DFT results

crystal	space group	system	functional	remark	formation energy E$_f$ [eV]
Mg$_4$In$_3$Ga$_2$	No. 12	neutral Mg on the In site (next to 4 In and 8 Mg), 36-atom cell, from the pure elements	r2SCAN+SOC	doubtful: it includes the strain energy of another functional's geometry	0.21
N$_2$H$_3$I$_3$	No. 11	neutral H-site vacancy (site 1 of 2), 32-atom cell, from the pure elements	rVV10	-	2.12
ordered Sc$_2$Cd$_{0.5}$Zn$_{0.5}$O$_4$	No. 216	neutral O-site vacancy (next to 3 Sc and 1 Zn), 28-atom cell, from the pure elements	DFT-HSE06	-	5.80
NbPd14Ag	P4/mmm	neutral Pd vacancy (site 3 of 5), 32-atom cell, from the pure elements	BEEF-vdW	doubtful: it includes the strain energy of another functional's geometry	1.16
Mg2Zn4SeTe5	P3m1	neutral Zn-on-Te antisite (site 5 of 5), 36-atom cell, from the pure elements	DFT-PBEsol	doubtful	3.74
Mg$_4$Sc$_5$Au	No. 123	neutral Au-site vacancy, 40-atom cell, from the pure elements	PET-OMAD-S (machine-learned potential)	-	2.52
Zn$_2$Cr$_3$AlSe$_8$	No. 166	neutral Zn-site vacancy, 28-atom cell, from the pure elements	DFT-PBEsol	-	1.83
AgCuFe2O4	P-6m2	neutral Ag-on-Fe antisite, 32-atom cell, from the pure elements	DFT-PBEsol	doubtful: it relaxed to a cell whose proportions differ from the given one's by over 8%	4.59
LaNiSiN	No. 129	neutral La-site vacancy, 32-atom cell, from the pure elements	DFT-r2SCAN	doubtful	4.81
LiFeO$_3$	No. 1	neutral Li-site vacancy (site 2 of 2), 30-atom cell, from the pure elements	DFT-r2SCAN	not the ground state	4.85
ordered Ga$_{0.5}$Al$_{0.5}$P$_{0.75}$Sb$_{0.25}$	No. 38	neutral Ga-site vacancy (next to 2 P and 2 Sb), 32-atom cell, from the pure elements	DFT-PBEsol	-	1.91
Al$_4$N$_3$P	No. 36	neutral interstitial H, 48-atom cell, from the pure elements	DFT-PBEsol	-	1.38
BaScV2O8	P-3m1	neutral Ba interstitial, 36-atom cell, from the pure elements	r2SCAN+rVV10	-	-10.11
Sn$_5$Ge$_6$C	No. 8	neutral Sn on the Ge site (site 5 of 6), 36-atom cell, from the pure elements	optB88-vdW	doubtful: it includes the strain energy of another functional's geometry	0.38
MgSc$_3$Pd$_{12}$	No. 123	neutral Sc-site vacancy (site 2 of 2), 32-atom cell, from the pure elements	DFT-PBEsol	-	5.21
BaIrNiAs2	I-4m2	neutral Ni interstitial, 25-atom cell, from the pure elements	MACE-MPA-0 (machine-learned potential)	-	1.28